Computed values

[DFT-PBE] monoclinic WMo2Ge4Si2 (space group C2/m, no. 12), (001)-oriented surface, 18.7 Å film (remark: doubtful: it includes the strain energy of another functional's geometry): surface energy = 1.3 J/m²
[DFT-PBEsol] trigonal In2AlP2As (space group P3m1, no. 156), (11-20)-oriented surface, 4.1 Å film: surface energy = 0.6 J/m²
[MACE-MPA-0 (machine-learned potential)] orthorhombic disilicon dinitride oxide (space group Cmc2_1, no. 36), (010)-oriented surface, 11.0 Å film: surface energy = 2.0 J/m²
[TPSS] In3GaAlAs5 (space group R3m), (11-20) surface, 8.4 Å film (remark: doubtful: it includes the strain energy of another functional's geometry): surface energy = 0.4 J/m²
[DFT-PBEsol] cubic double perovskite Ba2CaMoO6, (110)-oriented surface, 8.9 Å film: surface energy = 1.0 J/m²
[RPBE] CuInTe2 (space group I-42d), (110) surface, 8.7 Å film: surface energy = 0.2 J/m²
[DFT (r2SCAN)] rhombohedral ordered In0.5Al0.5P0.5As0.5 (space group R3m, no. 160), (11-20)-oriented surface, 8.2 Å film (remark: doubtful: it includes the strain energy of another functional's geometry): surface energy = 0.7 J/m²
[DFT-PBE] hexagonal Sc2CO (space group P-6m2, no. 187), (11-20)-oriented surface, 5.7 Å film (remark: doubtful: it includes the strain energy of another functional's geometry): surface energy = 1.2 J/m²
[vdW-DF-cx] trigonal Ga3PAsSb (space group P3m1, no. 156), (11-20)-oriented surface, 8.1 Å film (remark: doubtful: it includes the strain energy of another functional's geometry): surface energy = 0.7 J/m²
[DFT (LDA)] B2 iron monoaluminide, (110)-oriented surface, 10.1 Å film (remark: doubtful: it includes the strain energy of another functional's geometry): surface energy = 2.6 J/m²
[DFT-PBEsol] trigonal Ga2AlN3 (space group P3m1, no. 156), (11-20)-oriented surface, 9.5 Å film: surface energy = 2.1 J/m²
[SevenNet-l3i5+D3(BJ) (machine-learned potential)] wurtzite indium nitride (space group P6_3mc, no. 186), (11-20)-oriented surface, 9.0 Å film: surface energy = 1.5 J/m²
[DFT-PBEsol] tetragonal LaNO4 (space group I4_1/amd, no. 141), (110)-oriented surface, 10.0 Å film (remark: doubtful: it includes the strain energy of another functional's geometry): surface energy = 0.6 J/m²
[LDA+U] wurtzite copper(I) chloride, (10-10)-oriented surface, 9.9 Å film (remark: doubtful: it includes the strain energy of another functional's geometry): surface energy = 0.4 J/m²
[PET-MAD-S 1.6 (machine-learned potential)] ScInN2 (space group P4/mmm), (110) surface, 11.4 Å film: surface energy = 1.1 J/m²
[PBEsol+D3(BJ)] Al (space group Fm-3m), (110) surface, 8.5 Å film (remark: doubtful: it includes the strain energy of another functional's geometry): surface energy = 1.6 J/m² [experimental value: Al (Fm-3m): mean surface energy 1.14 J/m² (at 23-32% of melting temperature, possibly oxidized surface, void annealing)]